Simulation summary

HSE06 run on β-GaS [P6₃/mmc], Mn_Ga, 1 out of 16 (remark: doubtful: it includes the strain energy of another functional's geometry) finished: substitutional energy = 0.8 eV